Computed values

Al1 Ru2 Sc8 (#8), Y_Sc (5-fold site), 1 out of 24 / DFT-r2SCAN (remark: doubtful: the average over energy may be far from the value at the Fermi level itself, and can even change the other way) / density of states within about 0.4 eV of the Fermi level: 0.750 states/eV per atom